Compound  Space group  Method  Frequency of the lowest Γ-point optical mode (negative values denote imaginary frequencies) [1/cm]
tetragonal Fe3 Ni4 Pt1  P4/mmm, #123  EAM (force field)  66.87